Calculated properties

PBEsol on HSE06 geometries gives S on the N site adjacent to Fe on the Ga site in wurtzite GaN (charge 0, spin 2, about Cs symmetry, nucleus: Fe with 3 N at 1.97 to 2.05 Å and 1 S at 2.29 Å, part of the defect and with the most spin) (remark: transition-metal guests' couplings missed their lab check; the orbital term is left out, and may be large) an isotropic ⁵⁷Fe hyperfine coupling a of -5.11 MHz and an axial ⁵⁷Fe hyperfine coupling b (A∥ = a + 2b) of 4.93 MHz.